Calculated properties

Formula & Space group & System & Functional & Remark & Result \\
\hline
RbPbSbCl6 & #149 & 1 GPa & r2SCAN & - & lowest optical phonon frequency at Γ (imaginary shown as negative) -42.06 cm-1; orientationally averaged electronic relative permittivity εr,∞ 3.282; orientationally averaged refractive index in the long-wavelength limit 1.812; optical birefringence (extraordinary minus ordinary) -0.159 \\
Li2AlInSe4 & #82 & - & PBEsol & without LO-TO splitting & highest-frequency Γ mode without LO–TO splitting 361 cm-1 \\
VAu3 & #139 & - & PBEsol & not the ground state & net magnetic moment μ 0.55 μ_B/atom \\
Ba2ZnH6 & #164 & - & r2SCAN & - & length of lattice vector a 5.522 Å; lattice constant c 4.561 Å; density 4.771 g/cm3; mean distance to the closest neighbouring atom 2.044 Å; minimum first-shell distance around Ba 2.728 Å; maximum distance from Ba to its first-shell neighbors 2.880 Å \\